Formula, Space group, Case, Method, Remark, Surface energy [J/m2]
Pb3Ge2Si (11-20) surface, P3m1, thickness t = 9.0 Å, PBE, -, 0.52
LiSbTe2, P-3m1, "(10-10) surface, 11.1 Å film", r2SCAN, doubtful: it includes the strain energy of another functional's geometry, 0.31
CdPb3S4 (11-20) surface, R-3m, thickness t = 4.2 Å, PET-OMat-S (machine-learned potential), -, 0.14
D019 SnNi3 (0001) surface, -, thickness t = 6.3 Å, PBE, doubtful: it includes the strain energy of another functional's geometry, 1.31
ordered Hf0.5Ti0.5O2 (100) surface, P-42_1m, thickness t = 7.1 Å, SevenNet-0 (machine-learned potential), -, 0.93
CuBiSeO (100) surface, P4/nmm, thickness t = 4.0 Å, PBEsol+D3, doubtful: it includes the strain energy of another functional's geometry, 0.88
ZnBa3P2S (110) surface, P4/mmm, thickness t = 13.2 Å, PBE, -, 0.31
titanium(II) selenide (100) surface, Pnma, thickness t = 9.6 Å, PBEsol, "doubtful: the cells may differ in a second way, such as a distortion that only some of them made, so their differences needn't come from the stated change", 1.40
Zr2Ni2In, P4/mbm, "(100) surface, 10.8 Å film", PBE, -, 1.86
ordered Zr0.5Ti0.5O2 (100) surface, C2, thickness t = 7.3 Å, rigid-ion Morse (force field), doubtful, 1.96
SnSi2N4 (010) surface, P2_1/m, thickness t = 6.1 Å, PBEsol+D3(BJ), doubtful: it includes the strain energy of another functional's geometry, 2.37
ordered PbSe0.8Te0.2 (100) surface, C2/m, thickness t = 12.6 Å, optB86b-vdW, doubtful: it includes the strain energy of another functional's geometry, 0.58